Calculated properties

Within DFT (PBEsol), W2SO5 [#99] (+1% (110) biaxial strain) (remark: doubtful: it relaxed to a cell whose proportions differ from the given one's by over 8%) is found to have a lowest q = 0 optical phonon frequency ν_opt (minus sign if imaginary) of -64.77 cm⁻¹.
Cs2TaOF5 [#107] was studied in r2SCAN meta-GGA, where its lowest q = 0 optical phonon frequency ν_opt (minus sign if imaginary) equals 24.62 cm⁻¹, its mean electronic dielectric constant ε_∞ equals 2.148, its static refractive index n(0) averaged over directions equals 1.466 and its birefringence (n_e − n_o) equals 0.036.
IrB [P63/mmc] was studied in r2SCAN meta-GGA, where its lowest q = 0 optical phonon frequency ν_opt (minus sign if imaginary) equals 159.6 cm⁻¹.
Within rev-vdW-DF2, LiScNiSi [#216] (-1.2% (001) biaxial strain) is found to have a lowest q = 0 optical phonon frequency ν_opt (minus sign if imaginary) of 213.9 cm⁻¹.
Within PET-MAD-S 1.6 (machine-learned potential), Zn5S3Se2 [R-3m] is found to have a lowest q = 0 optical phonon frequency ν_opt (minus sign if imaginary) of -66.20 cm⁻¹.
Fr2NaGaCl5F [#107] ([110]–[001] shear strain: +5.4%) was studied in r²SCAN+D3(BJ)-ATM, where its lowest q = 0 optical phonon frequency ν_opt (minus sign if imaginary) equals 25.72 cm⁻¹, its mean electronic dielectric constant ε_∞ equals 2.862 and its static refractive index n(0) averaged over directions equals 1.692.
CsSrH2F [#123] (at 1.5 GPa) was studied in BEEF-vdW, where its lowest q = 0 optical phonon frequency ν_opt (minus sign if imaginary) equals 65.34 cm⁻¹.
Within r2SCAN meta-GGA, ZnPd2Cu [#225] (+1.6% equibiaxial strain in (110), other strain components zero) is found to have a lowest q = 0 optical phonon frequency ν_opt (minus sign if imaginary) of 142.1 cm⁻¹.
Within PET-OMat-S (machine-learned potential), YInSc2B2N6 [Cm] is found to have a lowest q = 0 optical phonon frequency ν_opt (minus sign if imaginary) of -280.8 cm⁻¹.
Within HSE06 hybrid DFT, CaMnF6 [R-3] (-4.5% uniaxial strain along [0001]) (remark: doubtful: two programs disagree under PBEsol) is found to have a lowest q = 0 optical phonon frequency ν_opt (minus sign if imaginary) of 48.31 cm⁻¹.
Within PBE0, MgHgZn2Te4 [#156] (-1% (0001) biaxial strain) is found to have a lowest q = 0 optical phonon frequency ν_opt (minus sign if imaginary) of 25.72 cm⁻¹.
GeIBr2 [C2/m] was studied in PET-OMat-S+D3(BJ) (machine-learned potential), where its lowest q = 0 optical phonon frequency ν_opt (minus sign if imaginary) equals 27.66 cm⁻¹.
Ti4IrAg [P4/mmm] (at 8 GPa) was studied in DFT (PBEsol), where its lowest q = 0 optical phonon frequency ν_opt (minus sign if imaginary) equals 94.60 cm⁻¹.
NaBaSF [#129] was studied in r2SCAN meta-GGA, where its lowest q = 0 optical phonon frequency ν_opt (minus sign if imaginary) equals 71.57 cm⁻¹, its mean electronic dielectric constant ε_∞ equals 3.445, its static refractive index n(0) averaged over directions equals 1.856 and its birefringence (n_e − n_o) equals -0.065.
Ta4NbWC3 [#156] was studied in MACE-MPA-0 (machine-learned potential), where its lowest q = 0 optical phonon frequency ν_opt (minus sign if imaginary) equals 44.51 cm⁻¹.
PbTiO3 [Pm-3m] (on the lattice of PbWO3) was studied in DFT-LDA, where its lowest q = 0 optical phonon frequency ν_opt (minus sign if imaginary) equals -197.2 cm⁻¹.
CsOsF6 [#148] was studied in vdW-DF-cx, where its lowest q = 0 optical phonon frequency ν_opt (minus sign if imaginary) equals 60.67 cm⁻¹.
Within DFT (PBEsol), Zr2PdAl3 [#166] (uniaxial strain ε = +3% along [1-100]) is found to have a lowest q = 0 optical phonon frequency ν_opt (minus sign if imaginary) of 108.1 cm⁻¹.
YGa4ScN6 [#156] was studied in DFT (PBEsol), where its lowest q = 0 optical phonon frequency ν_opt (minus sign if imaginary) equals 32.65 cm⁻¹, its mean electronic dielectric constant ε_∞ equals 6.567, its static refractive index n(0) averaged over directions equals 2.562 and its birefringence (n_e − n_o) equals -0.070.
AgGa7 [Fm-3m] was studied in HSE12, where its lowest q = 0 optical phonon frequency ν_opt (minus sign if imaginary) equals 24.73 cm⁻¹.
Ti2CuAg3 [#187] (+1.5% (11-20) biaxial strain) was studied in EAM (force field), where its lowest q = 0 optical phonon frequency ν_opt (minus sign if imaginary) equals -40.69 cm⁻¹.
Ga3PAsSb [Imm2] was studied in DFT (PBEsol), where its lowest q = 0 optical phonon frequency ν_opt (minus sign if imaginary) equals 56.72 cm⁻¹.
CrFe2Pd2 [I4/mmm] (at 3 GPa) was studied in r2SCAN meta-GGA (remark: doubtful), where its lowest q = 0 optical phonon frequency ν_opt (minus sign if imaginary) equals 97.72 cm⁻¹.
Within WC, MgTlBi [#216] is found to have a lowest q = 0 optical phonon frequency ν_opt (minus sign if imaginary) of 57.49 cm⁻¹.
Within HSE06 hybrid DFT, Zn5S2SeTe2 [R3m] (+0.5% uniaxial strain along [1-100]) is found to have a lowest q = 0 optical phonon frequency ν_opt (minus sign if imaginary) of 34.96 cm⁻¹.
stibnite (Sb2S3) (+4.5% (001) biaxial strain) was studied in PET-OMat-S+D3(BJ) (machine-learned potential), where its lowest q = 0 optical phonon frequency ν_opt (minus sign if imaginary) equals 11.19 cm⁻¹.
TiIrFeGe [#119] was studied in DFT (PBEsol), where its lowest q = 0 optical phonon frequency ν_opt (minus sign if imaginary) equals 131.4 cm⁻¹.
IF3 [#36] (at 1 GPa) was studied in HSE06+D3(BJ), where its lowest q = 0 optical phonon frequency ν_opt (minus sign if imaginary) equals 38.74 cm⁻¹.
GaAlN2 [#166] was studied in r2SCAN meta-GGA, where its lowest q = 0 optical phonon frequency ν_opt (minus sign if imaginary) equals 131.1 cm⁻¹, its average lattice thermal conductivity at 300 K equals 13.72 W/mK, its κ_L (⊥ c, 300 K) equals 15.59 W/mK, its κ_ph ∥ c at 300 K equals 9.988 W/mK and its Tr(κ_L)/3 at 300 K with zero isotopic mass variance equals 13.81 W/mK.
Within HSE06 hybrid DFT, LiOsF6 [#148] is found to have a lowest q = 0 optical phonon frequency ν_opt (minus sign if imaginary) of 52.91 cm⁻¹.
Within HSE06 hybrid DFT, Ti3Mo2Al [#123] is found to have a lowest q = 0 optical phonon frequency ν_opt (minus sign if imaginary) of 86.79 cm⁻¹.
Lu2B3C [#44] was studied in DFT (PBEsol), where its lowest q = 0 optical phonon frequency ν_opt (minus sign if imaginary) equals 146.7 cm⁻¹.